First-principles data

optB86b-vdW gives a 3-layer MoSe2 slab with the stacking sequence AbA-CaC-AbA (stacking listed bottom to top, anions in uppercase) (remark: not checked against measurements) a spacing between the facing atomic planes of layers 1 and 2 (from the bottom) of 3.171 Å and a spacing between the facing atomic planes of layers 2 and 3 (from the bottom) of 3.171 Å.

LAK + Boltzmann transport with a constant mean free path gives the Lu-Au-Al compound LuAuAl (space group P-62m) (relaxed using the r2SCAN functional) (remark: the same calculation in r2SCAN missed its lab check; so anisotropic that a polycrystal's value can lie far from the mean) an apparent carrier density from the size of the mean Hall coefficient at 295 K of 1.46 ×10²² cm⁻³ and a Hall mobility at 295 K per nm of mean free path of 2.67 cm²/(V s).

r²SCAN predicts that an O atom (bonded to 1 In and 2 Ga; 3.11 Å from the defect) at an O vacancy holding one H (charge +1; as H on metal; the missing O was bonded to 1 In and 2 Ga; nearest metals Ga at 1.9 Å, Ga at 2.0 Å, In at 2.3 Å, In at 3.3 Å and Ga at 3.5 Å) in amorphous In-Ga oxide (In:Ga = 1:2) (remark: not checked against measurements; a learned potential made the glass; without the cell's charged background, about 0.2 eV higher per unit of positive charge; with the core hole its sign may differ) has an initial-state O 1s binding-energy shift (relative to its element's mean in the defect-free film) of 0.26 eV and an initial-state O 1s binding-energy shift (relative to the same atom without the defect) of 0.06 eV.

transition-state theory on r2SCAN+rVV10 predicts that the reaction C2H5S* → C2H5* + S* at a full inhibitor layer of diethyl sulfide (bound by Et2S → C2H5S* + C2H5*; 2.7 per nm²) on bare W(110) surface (supercell area of 1.48 nm²) (remark: this method missed its lab check on layers' densities and losses; the loss may only thin the layer; the product can fall back, so it assumes a further step that takes 1 s; the products may lie far above their lowest places) has a log10 of the net rate per site in s⁻¹, ignoring competing reactions (150 °C) of 10.5, a log10 of the net rate per site in s⁻¹, ignoring competing reactions (250 °C) of 8.6, a log10 of the net rate per site in s⁻¹, ignoring competing reactions (350 °C) of 7.2 and a log10 of the net rate per site in s⁻¹, ignoring competing reactions (450 °C) of 6.2.

DD-r2SCAN predicts that an Ag dopant on a Ga site (Ag_Ga) in indium gallium zinc oxide InGaZnO4 (space group P2/m) (cation-ordered structure, total magnetic moment 0 μB for q = 0 and 1 μB for q = -1) (remark: such barriers missed their lab check, and real ones can be far lower) has a classical capture barrier from the configuration-coordinate curves (electron capture at charge 0) of 0.31 eV, a Marcus capture barrier (electron capture at charge 0) of 0.38 eV, a classical capture barrier from the configuration-coordinate curves (hole capture at charge -1) of 0.31 eV and a Marcus capture barrier (hole capture at charge -1) of 0.21 eV.

rev-vdW-DF2//r2SCAN+rVV10 predicts that the reaction 2 As (top layer) → As2(g) + a dimer vacancy (desorption of a group V dimer) at the two atoms of one dimer (bare As and bare As) on clean GaAs(001)-c(4×4)β, strained by −3.0% in its plane (site: central dimer of a block, cell area: 1.20 nm²) (remark: not checked against measurements; for the first to leave a perfect terrace) has a reaction energy (to the separated products) of 4.45 eV.

r2SCAN+rVV10 predicts that hexafluoroacetylacetone (enol) adsorbed on amorphous HfO2 with 6.7 OH per nm² (molecular adsorbate, areal density 0.84 nm⁻²) (remark: not checked against measurements; one small patch, and a learned potential made the glass; at best metastable, as a reacted form is lower in r2SCAN+rVV10; a bond of the surface opens) has an adsorption energy (negative if bound) of -1.44 eV.

rev-vdW-DF2 predicts that the elementary step SiBr3Cl* + * → SiBr3* + Cl* on tetragonal MoSi2(112) with Si termination (remark: this method missed its lab check) has an activation barrier from the adsorbed reactant of 0.60 eV and an energy of the transition state relative to the gas-phase reactant of 0.07 eV.

r²SCAN gives interstitial H near the interface of SiO2 on Si0.75Ge0.25(110) strained to Si (5.2 Å into the amorphous SiO2 from interface 2, bonded to 1 O at charge +1, bonded to 1 Si at charge -1, Fermi level at the VBM of Si0.75Ge0.25, against H2 molecules) (remark: one site in one model; not checked against measurements) a formation energy (charge +1) of 1.21 eV, a formation energy (charge 0) of 2.30 eV and a formation energy (charge -1) of 2.42 eV.

HSE06 on r2SCAN geometries gives Si3Ge in the P-4m2 structure with 12.5% As occupancy of the Ge sublattice (1.5×10²¹ cm⁻³) (ordered alloy, neutral dopants in a periodic supercell, undoped r2SCAN lattice parameters, without SOC) (remark: not checked against measurements; the sampled k-points may miss some valleys) a Fermi level above the conduction band edge of 0.625 eV.

RPBE//r2SCAN+rVV10 predicts that the reaction Al(NMe2)2* + F* → Al vacancy + AlF(NMe2)2(g) at a top Al atom (originally bonded to 2 O and 2 F) on amorphous Al2O3 film surface carrying 7.2 fluorine atoms per nm² (cell area 1.11 nm²) (remark: not checked against measurements; a state may be metastable; one patch of a glass that a learned potential made; the surface is metastable, as it has a lower form) has a desorption energy of the etch product of 1.39 eV.

r2SCAN+rVV10//rev-vdW-DF2 predicts that carbon adatom layer on the IrAl(110) surface exposing both aluminum and iridium (A = 1.02 nm²) (remark: not checked against measurements; the surface itself rearranges; at best metastable in rev-vdW-DF2; may be far too high, as forms that rebuild the surface were set aside) has a mean formation energy per adsorbate (9.8 per nm², against CH4(g) and H2(g)) of 3.34 eV.

HSE06 on r2SCAN geometries gives an O atom (bonded to 3 Ga at 1.86 to 1.96 Å) in amorphous InGaZnO_x (In/Ga/Zn molar ratio 2/2/1) (quenched structure 5, no defects) (remark: such values missed their lab check; a learned potential made the glass) a quadrupole coupling C_Q of ¹⁷O of -2.92 MHz.

HSE gives interstitial Cl (Cl_i) in dysprosium oxide Dy2O3 (space group Ia-3) (remark: the guest may have taken a host atom's site) a distance from the Cl atom to its nearest neighbour, Dy (charge 0) of 2.46 Å and a distance from the Cl atom to its nearest neighbour, Dy (charge -1) of 2.44 Å.

RPBE + defect scattering theory predicts that interstitial O (O_i) in Pt-Al compound Pt2Al3 (space group P-3m1) (remark: not checked against measurements) has a residual resistivity in the dilute limit (averaged over directions) of 28.2 μΩ cm per at.%.

scalar-relativistic r2SCAN predicts that a neutral In atom interacting with a neutral Sn atom in vacuum (lowest electronic state found, positive when Sn carries the partial positive charge) has a dipole moment (0.8 Å apart) of 0.78 D, a dipole moment (0.9 Å apart) of -4.17 D, a dipole moment (1 Å apart) of 0.24 D, a dipole moment (1.1 Å apart) of -0.01 D, a dipole moment (1.2 Å apart) of 0.16 D and a dipole moment (1.3 Å apart) of -0.03 D.

RPBE//r2SCAN+rVV10 gives the etch step (*Si)2(*SiF)SiF + HF(g) → (*Si)2SiF2 + *SiHF (HF breaking the Si-Si dimer bond; biaxially strained by +2%) on Si(100)-(2×1), with one F on each dimer atom (1.23 nm² cell) (remark: r2SCAN+rVV10 missed its lab check on barriers) an activation barrier (from the adsorbed state) of 1.40 eV, a transition-state energy (relative to the separated reactants) of 1.47 eV, a reverse barrier of 2.52 eV and an overall barrier (largest rise from any state to a later one) of 1.47 eV.

B3LYP-D4/C-PCM gives the intermediate in the aqueous cleavage of the Zn-O bond of Zn(OH)(H2O)2-OZn(OH)(H2O)2 (a cluster model of an oxide of In, Ga, Zn or Sn, such as IGZO or ITO) by HF2⁻ (3 further explicit waters, etchant at 1 mol/L, a path on which the metal first binds the new group; at this point: with the bond whole and a new group other than water on the metal) a Zn-O distance (bond to the leaving group) of 1.978 Å, a Zn-F distance (new bond) of 1.951 Å and an angle between the new bond and the bond to the leaving group of 105 degrees.

HSE06 ΔSCF gives a Si atom (bonded to 4 O at 1.61 to 1.64 Å; 2.8 Å from the defect's centre; 5.1 Å into the amorphous SiO2 from the interface) at an O vacancy (charge +2; 4.0 Å into the amorphous SiO2 from the interface) in a stack of SiO2/4H-SiC(11-20) interface (remark: atoms' shifts narrowly missed their lab check; one small model of the interface; the frozen core made Si's shifts 12% too large in test molecules) a core-level Si 2p binding-energy shift (relative to the same atom without the defect) of 1.28 eV.

harmonic transition-state theory on rev-vdW-DF2 predicts that HCN* → CN* + H* on the Si-terminated NbSi2(10-12) surface (remark: this method missed its lab check on barriers; the surface itself rearranges; the barrier may be far too high, as the path may not begin at the reactant's lowest pose) has a log10 of the forward rate constant in s⁻¹ (200 °C) of 2.8, a log10 of the forward rate constant in s⁻¹ (300 °C) of 4.8, a log10 of the forward rate constant in s⁻¹ (400 °C) of 6.2, a log10 of the backward rate constant in s⁻¹ (300 °C, per site at unit coverages) of 6.4 and a log10 of the reaction probability per collision from the gas (300 °C) of 0.0.

r2SCAN+rVV10 gives a freestanding anatase (I41/amd) TiO2 (100) slab with 8 cation layers (2 adsorbed NH3 per face in a 2×1 cell (72 Å²)) (remark: not checked against measurements) a change from the bulk in the spacing between cation layers 1 and 2 (counted from the surface, mean of both faces) of -7.2 %, a change from the bulk in the spacing between cation layers 2 and 3 (counted from the surface, mean of both faces) of 6.8 %, a change from the bulk in the spacing between cation layers 3 and 4 (counted from the surface, mean of both faces) of -4.3 % and a change from the bulk in the spacing between cation layers 4 and 5 (counted from the surface, mean of both faces) of 4.3 %.

PBE0-D3(BJ)//ωB97X-D3(BJ) gives the gas-phase dissociation ZnMe(nPr) → ZnMe + nPr (remark: not checked against measurements) a bond dissociation energy at 0 K of 2.77 eV.

HSE06 + a hydrogenic model with r2SCAN's band mass gives Er on Sn's site in α-SnO (space group P4/nmm) (remark: an unsure finite-size correction; this method missed its lab check; 4f levels left out) a transition level above valence band (+1/0) of 0.33 eV and a transition level below conduction band (+1/0) of 0.01 eV.

r²SCAN predicts that interstitial Ar (Ar_i) in tetragonal O2Zr has a distance from the Ar atom to its nearest neighbour, Zr (charge +4) of 2.43 Å, a distance from the Ar atom to its nearest neighbour, O (charge +2) of 2.34 Å and a distance from the Ar atom to its nearest neighbour, O (charge -1) of 2.41 Å.

r2SCAN+rVV10 gives the reaction Si-O + H2 → Si-H + H-O of one molecule with one Si-O bond in a-SiO2 (at one typical 1.62 Å bond of the attacked SiO4 unit, leaving O shared by 2 Si with a bond angle of 139°, product-state values) (remark: a learned potential made the glass) a distance from the attacked Si to the leaving O of 3.11 Å, a distance from the attacked Si to the molecule's attacking H of 1.45 Å, a distance from the molecule's attacking H to the transferred H of 2.33 Å and a distance from the leaving O to the transferred H of 0.97 Å.

PBEsol + Landauer transport gives Si at the Σ3 (112) symmetric tilt boundary with a [1-10] tilt axis in fcc copper (substitutional (Cu replaced), solute loading 1.6 atoms per nm²) (remark: the same calculation in r2SCAN missed its lab check on pure metals' clean boundaries; may not be converged) a specific resistance added to the clean boundary's of 0.081 fΩ m², a specific resistance of 0.185 fΩ m², a mean electron reflection probability of 17.2 % and a Landauer conductance per area of 0.9335 ×10¹⁵ S/m².

HSE06 on r2SCAN geometries gives a Zn atom (neighbours O at 1.94, 1.96 and 2.24 Å; H at 1.61 Å; nearest metal Zn at 2.57 Å; 1.61 Å from the defect) at interstitial H (charge -1; as H on metal; nearest metals Zn at 1.6 Å, Zn at 2.0 Å, Ga at 2.5 Å, In at 3.2 Å and In at 3.2 Å) in amorphous InGaZnO_x (In/Ga/Zn molar ratio 4/2/3) (remark: such values missed their lab check; a learned potential made the glass; usually not the lowest form at this charge) a quadrupole coupling C_Q of ⁶⁷Zn of 34.3 MHz and a field-gradient asymmetry η of 0.67.

ωB97M-V/SMD//B3LYP-D4 predicts that the aqueous cleavage of the Ge-Si bond of GeH2(SiH3)-SiH3 (a cluster model of SiGe) by water (helped by HF) (3 further explicit waters, etchant at 1 mol/L, direct path with no adduct) (remark: this method missed its lab check) has a Gibbs energy of the reactant complex relative to the separated reactants (25 °C) of 30.1 kJ/mol, a Gibbs energy of the transition state relative to the separated reactants (Si-F forms, Ge-O forms, Ge-Si breaks and H transfer, 25 °C) of 182.9 kJ/mol and a Gibbs energy of the product complex relative to the separated reactants (25 °C) of 30.3 kJ/mol.

r2SCAN+rVV10 predicts that a loss peak (mostly the scissor of NH2 bonded to Al) in the infrared difference spectrum (after less before, reacting groups only, field normal to the surface, 20 cm-1 line width) of the step N-H* + Hf(NMe2)4 → N-Hf(NMe2)3* + HNMe2 on AlN(10-10) passivated with one NH2 group on every outermost Al and one H atom on every outermost N (simulation cell of 0.9 nm²) (remark: not checked against measurements; noisy force constants; the product may have lower forms) has an infrared intensity lost (per cell, as that of one line of the same height) of 53 km/mol.

r²SCAN predicts that heavily doped Ge (Fd-3m) with Bi substituting for 1.85% of the host atoms (8.1×10²⁰ cm⁻³) (neutral dopants in a periodic supercell, undoped r2SCAN lattice parameters, without SOC, CBM taken at L) (remark: not checked against measurements) has a band velocity relative to the undoped band's (corrected for the array's band folding, at the Fermi surface) of 0.98, a spectral weight kept by the unfolded band (at the Fermi surface) of 92 %, a share of the band on Bi (at the Fermi surface) of 5.1 % and a share of the band on the replaced atom before doping (at the Fermi surface) of 1.9 %.

LDA on r2SCAN+rVV10 geometries predicts that a free-standing (110) film of 3 cation layers cut from tetragonal (P42/nmc) Hf0.5Zr0.5O2 (indexed on a 3.6 × 3.6 × 5.2 Å cell, Hf and Zr in alternate planes, bare) (remark: not checked against measurements; the film left that phase as it relaxed, and what it became depends on the search) has an excess energy per surface area (mean of both faces, relative to the crystal) of 1.653 J/m², an energy relative to the bulk monoclinic (P21/c) phase of 986.6 meV per cation and a magnitude of the difference between its faces' vacuum levels of 0.01 eV.

BEEF-vdW on rescaled rev-vdW-DF2 geometries predicts that atomic hydrogen incorporated interstitially just below the Si-terminated (111) facet of C54 TiSi2 (axes a < b < c, 1.5 H atoms/nm², most stable site up to 2.15 Å deep) (remark: the same calculation in rev-vdW-DF2 missed its lab check on pure metals; the clean surface is partly reconstructed) has an absorption energy (H taken from gaseous ½ H2, negative if exothermic) of 0.66 eV and an energy relative to H on the surface of 0.81 eV.